Simulation summary

We ran vdW-DF3-opt2 on KHBr2 (I4/mcm, #140) and found that its elastic stiffness constant C44 is 6.26 GPa, its Poisson's ratio (Voigt–Reuss–Hill average) is 0.273, its longitudinal wave speed c_L in a polycrystal is 2.946 km s⁻¹, its transverse acoustic velocity v_T in polycrystalline form is 1.646 km s⁻¹ and its Debye temperature Θ_D from the average sound velocity is 183.1 K.